Simulation summary

ordered Sn₀.₅Ge₀.₅ (R3̄m), (0001) surface, d_slab = 21.2 Å, hydrogen termination / DFT (PBEsol) / surface energy relative to the bulk and H2 molecules: 0.427 J/m²
3C-SiC (F-43m), (110) surface, 6.2 Å film, hydrogen-capped / PBE+D3(BJ) (remark: doubtful: it includes the strain energy of another functional's geometry) / surface energy relative to the bulk and H2 molecules: 0.212 J/m²
4H-Ge, (0001) surface, d_slab = 6.6 Å, hydrogen termination / PET-MAD-S 1.6+D3(BJ) (machine-learned potential) / surface energy relative to the bulk and H2 molecules: 0.439 J/m²
ordered Ge₀.₁₂₅Si₀.₈₇₅ (Cmm2), (010) surface, d_slab = 9.5 Å, hydrogen termination / PET-OMat-S (machine-learned potential) / surface energy relative to the bulk and H2 molecules: 0.350 J/m²
SnGeSi4 (Imm2), (010) surface, 8.0 Å film, hydrogen-capped / DFT (PBE) (remark: doubtful: it includes the strain energy of another functional's geometry) / surface energy relative to the bulk and H2 molecules: 0.187 J/m²
ordered Ge₀.₄Si₀.₆ (C2/m), (100) surface, d_slab = 9.8 Å, hydrogen termination / DFT (PBEsol) / surface energy relative to the bulk and H2 molecules: 0.272 J/m²
GeSi5 (Imm2), (010) surface, 11.6 Å film, hydrogen-capped / DFT (PBE) (remark: doubtful: it includes the strain energy of another functional's geometry) / surface energy relative to the bulk and H2 molecules: 0.139 J/m²
GeSi3 (Pmn21), (110) surface, 10.4 Å film, hydrogen-capped / r2SCAN meta-GGA (remark: doubtful: it includes the strain energy of another functional's geometry) / surface energy relative to the bulk and H2 molecules: 0.294 J/m²
ordered Sn₀.₂₅Si₀.₇₅ (P3m1), (112̄0) surface, d_slab = 8.1 Å, hydrogen termination / r2SCAN meta-GGA (remark: doubtful: it includes the strain energy of another functional's geometry) / surface energy relative to the bulk and H2 molecules: 0.102 J/m²
ordered Si₀.₅Ge₀.₅ (Pmma), (100) surface, d_slab = 9.9 Å, hydrogen termination / DFT (PBE) / surface energy relative to the bulk and H2 molecules: 0.231 J/m²
Si₃GeSn₂ (Imm2), (100) surface, d_slab = 8.2 Å, hydrogen termination / DFT (PBEsol) / surface energy relative to the bulk and H2 molecules: 0.251 J/m²
ordered Ge₀.₇₅Si₀.₂₅ (R3m), (112̄0) surface, d_slab = 9.9 Å, hydrogen termination / DFT-LDA (remark: doubtful: it includes the strain energy of another functional's geometry) / surface energy relative to the bulk and H2 molecules: 0.239 J/m²
SnSi₂ (I4₁/amd), (101) surface, d_slab = 12.0 Å, hydrogen termination / PET-OMat-S (machine-learned potential) / surface energy relative to the bulk and H2 molecules: 0.113 J/m²
ordered Ge₀.₇₅Sn₀.₂₅ (P3̄m1), (101̄0) surface, d_slab = 3.6 Å, hydrogen termination / PBE+D3(BJ) (remark: doubtful: it includes the strain energy of another functional's geometry) / surface energy relative to the bulk and H2 molecules: 0.451 J/m²
SnSi₂Ge₃ (Cm), (010) surface, d_slab = 6.1 Å, hydrogen termination / PET-OMat-S (machine-learned potential) / surface energy relative to the bulk and H2 molecules: 0.185 J/m²
SnGe₅ (C2/m), (001) surface, d_slab = 10.7 Å, hydrogen termination / SevenNet-0 (machine-learned potential) / surface energy relative to the bulk and H2 molecules: 0.292 J/m²
c-Si, (001) surface, d_slab = 12.3 Å, hydrogen termination / DFT (PBE) / surface energy relative to the bulk and H2 molecules: 0.468 J/m²
ordered Si₀.₅Sn₀.₅ (Amm2), (010) surface, d_slab = 16.9 Å, hydrogen termination / DFT (PBEsol) / surface energy relative to the bulk and H2 molecules: 0.359 J/m²
lonsdaleite-type Sn, (0001) surface, d_slab = 15.4 Å, hydrogen termination / PET-OMAD-S (machine-learned potential) / surface energy relative to the bulk and H2 molecules: 0.412 J/m²
Si₃Ge₂Sn (Imm2), (010) surface, d_slab = 4.0 Å, hydrogen termination / DFT (PBE) (remark: doubtful: it includes the strain energy of another functional's geometry) / surface energy relative to the bulk and H2 molecules: 0.201 J/m²
SnSi₅ (I4̄m2), (100) surface, d_slab = 7.9 Å, hydrogen termination / DFT (PBE) (remark: doubtful: it includes the strain energy of another functional's geometry) / surface energy relative to the bulk and H2 molecules: 0.145 J/m²
zinc-blende SnC, (110) surface, d_slab = 5.3 Å, hydrogen termination / DFT (PBEsol) / surface energy relative to the bulk and H2 molecules: -0.224 J/m²
ordered Sn₀.₂₅Si₀.₂₅Ge₀.₅ (R3m), (112̄0) surface, d_slab = 4.2 Å, hydrogen termination / DFT-LDA (remark: doubtful: it includes the strain energy of another functional's geometry) / surface energy relative to the bulk and H2 molecules: 0.114 J/m²
ordered Ge₀.₈Si₀.₂ (C2/m), (100) surface, d_slab = 11.4 Å, hydrogen termination / DFT (PBE) (remark: doubtful: it includes the strain energy of another functional's geometry) / surface energy relative to the bulk and H2 molecules: 0.422 J/m²